Compound, Space group, Functional, Result, expt.
CsCl-type UAs, -, r²SCAN, elastic stiffness c12 58.34 GPa; elastic stiffness c44 25.87 GPa; largest local spin magnetic moment μ_spin 2.586 μ_B; Hill-averaged Poisson ratio 0.335; polycrystalline longitudinal sound velocity 3.610 km/s; isotropic aggregate VS 1.800 km/s, "UAs (phase not stated): ordered moment = 2.2 μB (for U, 4 K, neutron diffraction)"
FeCo2Sn, P4/mmm, GGA-PBEsol, elastic stiffness c12 67.22 GPa; elastic stiffness c13 172.9 GPa; elastic stiffness c33 234.1 GPa; elastic stiffness c44 115.3 GPa; largest local spin magnetic moment μ_spin 2.791 μ_B; magnetocrystalline anisotropy energy E_MCA (positive favors an easy axis) -0.073 meV/atom, -